Computed values

r2SCAN ΔSCF run on a-GaZnO (Ga:Zn = 2:1), O atom (neighbours Ga at 1.88 Å (which has 4 O), Ga at 1.88 Å (4 O), Ga at 2.03 Å (5 O); 3.34 Å from the defect) at an O vacancy (charge 0; the missing O was bonded to 2 Ga and 2 Zn; nearest metals Zn at 2.1 Å, Ga at 2.2 Å, Ga at 2.2 Å, Zn at 2.3 Å and Ga at 3.5 Å) (remark: not checked against measurements; a learned potential made the glass) finished: O 1s BE shift vs. mean O BE of the defect-free film = 0.05 eV